First-principles data

DFT-PBEsol predicts that TiSnGe4Si2O16 (space group No. 25) has an effective mass of electrons of 1.09 m0.